First-principles data

Formula; System; Method; Shortest O-Ir bond length between adsorbate and surface [Å]
O2 adsorbed on bare Ir(111); coverage 0.98 per nm², intact; vdW-DF2; 2.00